Simulation summary

Crystal & System & Method & Remark & Piezoelectric strain coefficient d31 [pm/V] & Piezoelectric strain coefficient d15 [pm/V] \\
\hline
wurtzite Zn0.67Mg0.33O with Sc on 8.33% of the cation sites and compensating vacancies on 4.17% of the cation sites & stress-free, one quasi-random Zn26Mg16Sc4O48 cell, single domain & r²SCAN & the same calculation in r2SCAN+rVV10 missed its lab check; uncertain, as one strain is very soft & -15.9 & -7.3 \\